Calculated properties

We ran DFT (PBEsol) on the (110) surface of MoCo3Al2 (space group P4/mmm) (9.7 Å film) and found that its calculated bandgap energy is 0.00 eV.
When Sr3SiS (space group Imma, No. 74) is calculated with HSE06 hybrid DFT, the calculated bandgap energy is 1.01 eV.
We ran r2SCAN meta-GGA on the (110) facet of Sn2OFBr (space group Cmme, No. 67) (film 10.3 angstroms in thickness) and found that its calculated bandgap energy is 2.49 eV.
We ran HSE06 hybrid DFT on the (110) facet of Sc2RhZn (space group Fm-3m, No. 225) (film 6.9 angstroms in thickness) and found that its calculated bandgap energy is 0.00 eV.
We ran MS-B86bl on MnCo2Se6 (space group C2/m, No. 12) and found that its calculated bandgap energy is 0.00 eV.
When the (100) surface of Ca2MoN3 (space group P-1) (9.8 Å film) is calculated with DFT (PBEsol), the calculated bandgap energy is 0.73 eV.
When ordered In0.2Ga0.8P0.8Sb0.2 (space group Cm, No. 8) is calculated with optPBE-vdW, the calculated bandgap energy is 0.59 eV.
We ran SCAN+rVV10 on a slab cut parallel to the (0001) plane of Co2AlGe2 (thickness ≈ 9 Å, indices referred to the ordered cell) and found that its calculated bandgap energy is 0.00 eV.
When a 2D sheet of NbCoTe2 (space group P3m1, No. 156) (2-layer slab) is calculated with DFT-LDA, the calculated bandgap energy is 0.00 eV.
We ran HSEsol on a slab cut parallel to the (10-10) plane of GdLa2O3 (thickness ≈ 9 Å, indices referred to the ordered cell) and found that its calculated bandgap energy is 0.00 eV.
When a 2D sheet of WVS4 (space group Cm, No. 8) (1L) is calculated with r2SCAN+D3(BJ), the calculated bandgap energy is 0.00 eV.
We ran r2SCAN meta-GGA on the (11-20) facet of magnesium monoxide (space group P6_3mc, No. 186) (film 8.1 angstroms in thickness) and found that its calculated bandgap energy is 3.55 eV. In the lab, bulk MgO (magnesia, Fm-3m) shows a band gap of 7.8 eV.
When the (001) facet of distrontium silicate (space group Fddd, No. 70) (film 6.4 angstroms in thickness) is calculated with HSE06 hybrid DFT, the calculated bandgap energy is 4.78 eV.
We ran DFT (PBEsol) on the (100) facet of LaNi2Si2 (space group P4/nmm, No. 129) (film 4.0 angstroms in thickness) and found that its calculated bandgap energy is 0.00 eV.
When CaAg2S2 (space group P-3m1, No. 164) is calculated with N12-SX, the calculated bandgap energy is 1.87 eV.
When InGa4P4As (space group Cm) is calculated with HISS+SOC, the calculated bandgap energy is 2.41 eV.
We ran r2SCAN meta-GGA on the (110) surface of In2SbSe (space group P4/mmm) (5.9 Å film) and found that its calculated bandgap energy is 0.00 eV.
When tricopper germanide (space group Pm-3m, No. 221) is calculated with optPBE-vdW, the calculated bandgap energy is 0.00 eV.
We ran DFT (PBEsol) on the (010) surface of RuRh2Pt6 (space group C2/m) (7.7 Å film) and found that its calculated bandgap energy is 0.00 eV.
We ran HSE06 hybrid DFT on the (11-20) surface of HfCo2P2 (space group P-3m1) (12.7 Å film) and found that its calculated bandgap energy is 0.00 eV.
We ran DFT (PBEsol) on the (11-20) surface of AlB2-type BaGa2 (space group P6/mmm) (17.5 Å film) and found that its calculated bandgap energy is 0.00 eV.
When Hf2Pt2InSb (space group I-42d) is calculated with HSE06 hybrid DFT, the calculated bandgap energy is 1.21 eV.
When the (100) facet of ordered In0.8Al0.2P0.2Sb0.8 (space group Imm2, No. 44) (film 8.9 angstroms in thickness) is calculated with r2SCAN meta-GGA, the calculated bandgap energy is 1.17 eV.
When Ba5AuAg4 (space group P4/mmm) is calculated with HSE06 hybrid DFT, the calculated bandgap energy is 0.00 eV.
We ran HSE06+D3(BJ) on PdNb2Se2S4 (space group C2/m) and found that its calculated bandgap energy is 0.00 eV.
When the (010) facet of ordered WSi1.5Ge0.5 (space group Amm2, No. 38) (film 6.9 angstroms in thickness) is calculated with DFT (PBEsol), the calculated bandgap energy is 0.00 eV.
When the (010) facet of HNiOCl (space group R3m, No. 160) (film 9.7 angstroms in thickness) is calculated with HSE06 hybrid DFT, the calculated bandgap energy is 4.05 eV.
When the (100) facet of PuPt2Si2 (space group P4/nmm, No. 129) (film 4.2 angstroms in thickness) is calculated with r2SCAN meta-GGA (remark: not the ground state), the calculated bandgap energy is 0.00 eV.
When the (001) surface of Ta5Ru6Ni (space group Immm) (6.4 Å film) is calculated with r2SCAN meta-GGA, the calculated bandgap energy is 0.00 eV.
When the (010) surface of Pb5S2SeTe2 (space group C2/m) (4.4 Å film) is calculated with HSE06 hybrid DFT, the calculated bandgap energy is 1.92 eV.
We ran HSE06 hybrid DFT on the (010) facet of Tl2Cu2HfS4 (space group C2/m, No. 12) (film 3.7 angstroms in thickness) and found that its calculated bandgap energy is 1.65 eV.
When the (001) facet of zirconium(IV) pyrophosphate (space group Pnnm, No. 58) (film 5.4 angstroms in thickness) is calculated with HSE03, the calculated bandgap energy is 4.99 eV.